DFT results

| crystal | space group | system | method | peak thermoelectric power factor per relaxation time at room temperature [×10¹⁰ W/(m K² s)] | peak thermoelectric power factor per relaxation time at 600 K [×10¹⁰ W/(m K² s)] | peak thermoelectric power factor per relaxation time at 900 K [×10¹⁰ W/(m K² s)] |
|---|---|---|---|---|---|---|
| monoclinic SnHgAg2Te3S | Cm | electrons | HSE06 + spin-orbit coupling | 3.3 | 12 | 23 |